Calculated properties

When Lu5Y3O12 [I212121] is calculated with r2SCAN meta-GGA, the K/G is 2.22, the speed of longitudinal sound waves is 5.72 km s⁻¹, the vt is 3.03 km s⁻¹, the Debye velocity is 3.39 km s⁻¹, the θ_Debye is 416 K and the glass limit of κ_lat is 1.1 W/mK. We ran r2SCAN meta-GGA on KNa2BN2 [I4/mmm] and found that its K/G is 5.11, its speed of longitudinal sound waves is 5.19 km s⁻¹, its vt is 2.04 km s⁻¹, its Debye velocity is 2.32 km s⁻¹, its θ_Debye is 279 K and its glass limit of κ_lat is 0.84 W/mK. When CaMgAu6 [Pmm2, No. 25] is calculated with r2SCAN meta-GGA (remark: metallic, and in good metals electrons carry most of the heat), the K/G is 4.23, the speed of longitudinal sound waves is 3.12 km s⁻¹, the vt is 1.32 km s⁻¹, the Debye velocity is 1.49 km s⁻¹, the θ_Debye is 168 K and the glass limit of κ_lat is 0.46 W/mK. We ran r2SCAN meta-GGA on La3Au2Zn9 [Immm, No. 71] (remark: metallic, and in good metals electrons carry most of the heat) and found that its K/G is 2.72, its speed of longitudinal sound waves is 3.72 km s⁻¹, its vt is 1.85 km s⁻¹, its Debye velocity is 2.07 km s⁻¹, its θ_Debye is 229 K and its glass limit of κ_lat is 0.57 W/mK.